Simulation summary

| formula | space group | system | functional | remark | V/N [Å^3/atom] |
|---|---|---|---|---|---|
| ZrSe₂ | R3m, #160 | - | r2SCAN+rVV10 | - | 25.6 |
| ordered Cs₀.₅Rb₁.₅PtBiSb | Cm, #8 | 2/2 SL | GGA-PBEsol | doubtful: it relaxed to a cell whose proportions differ from the given one's by over 8% | 35.3 |